Simulation summary

At the r2SCAN meta-GGA level, a (100) slab of disilicon dinitride oxide (Si₂ON₂) (Cmc2₁) (terminated by half a layer of O over Si) shows an outer atoms move out from slab middle (O) of 0.08 Å. At the r2SCAN meta-GGA level, a (100) slab of Fe₂GaNi (F4̄3m) (terminated by half a layer of FeGa over FeNi) shows an outer atoms move out from slab middle (Fe) of -0.14 Å and an outer atoms move out from slab middle (Ga) of -0.11 Å. At the r2SCAN meta-GGA level, a (100) slab of LuO₉Ru₃ (P2₁/m) (terminated by 2 O (out of 3 O) over 2 Ru, O, O (out of 3 O) and 2 O) shows an outer atoms move out from slab middle (O) of 0.29 Å. At the r2SCAN+rVV10 level, a (201̄) slab of Ni₂PtS₆ (C2/m) (terminated by 3 S over Ni₂Pt) shows an outer atoms move out from slab middle (S) of 0.02 Å. At the r2SCAN+U+rVV10 level, a (001) slab of nickel hexafluoroantimonate (NiSb₂F₁₂) (P1̄) (terminated by F over F, F and Sb) shows an outer atoms move out from slab middle (F) of 0.01 Å. According to r2SCAN meta-GGA, a (130) slab of Bi₂CuKS₄ (Cmc2₁) (terminated by Cu over K) has an outer atoms move out from slab middle (Cu) of -1.74 Å. At the r2SCAN meta-GGA level, a (112̄0) slab of CuLaP₂Zn (P3m1) (terminated by CuLaP2Zn over CuLaP2Zn) shows an outer atoms move out from slab middle (Cu) of -0.45 Å, an outer atoms move out from slab middle (P) of 0.03 Å, an outer atoms move out from slab middle (La) of -0.01 Å and an outer atoms move out from slab middle (Zn) of -0.39 Å. According to r2SCAN meta-GGA, a (010) slab of CuGaSTe (Cc) (terminated by Cu over TeS) has an outer atoms move out from slab middle (Cu) of -0.73 Å.